{"compound": "Y6ScInN8", "space_group": "P2/m, no. 10", "method": "PBEsol", "calculated bandgap energy [eV]": 0.40}
{"compound": "ordered In0.2Ga0.8P", "space_group": "Cm, no. 8", "method": "revPBE0", "calculated bandgap energy [eV]": 3.00}
{"compound": "HfSSe", "space_group": "P63mc", "system": "+0.75% uniaxial strain along [1-100]", "method": "HSE06", "calculated bandgap energy [eV]": 1.62}
{"compound": "TiSn3S7Te", "space_group": "P3m1, no. 156", "system": "+1.2% strain applied along the [11-20] axis", "method": "MS0", "calculated bandgap energy [eV]": 0.00}
{"compound": "AgSbS2", "space_group": "Pnma, no. 62", "method": "M06-SX", "calculated bandgap energy [eV]": 2.32, "experimental value": "AgSbS2 (phase not stated): band gap = 1.72 eV"}
{"compound": "BaSrCaFeO6", "space_group": "I-4m2, no. 119", "method": "HSE06", "calculated bandgap energy [eV]": 0.00}
{"compound": "Pt2B", "space_group": "Pnnm", "system": "at 4 GPa", "method": "mBEEF", "calculated bandgap energy [eV]": 0.00}
{"compound": "Tl2SiS3", "space_group": "C2/m, no. 12", "system": "same cell size and shape as Cs2SiS3", "method": "HSE06", "calculated bandgap energy [eV]": 3.32, "experimental value": "unstrained Tl2SiS3 (P-1): band gap = 2.6 eV"}
{"compound": "wurtzite AlP", "system": "biaxial ε∥ = -0.75%, (0001) plane", "method": "HSE06", "calculated bandgap energy [eV]": 2.69, "experimental value": "unstrained AlP (zincblende, F-43m): band gap = 2.45 eV (298 K, indirect)"}
{"compound": "Zr2NiGa3", "space_group": "R-3m", "method": "r2SCAN", "calculated bandgap energy [eV]": 0.00}
{"compound": "PtNi2CuGa4", "space_group": "P4mm, no. 99", "method": "HSE06", "calculated bandgap energy [eV]": 0.00}
{"compound": "Sb2Se2Te", "space_group": "R-3m, no. 166", "system": "+2% strain along the [0001] axis, no transverse cell relaxation", "method": "r2SCAN+D4", "calculated bandgap energy [eV]": 0.66}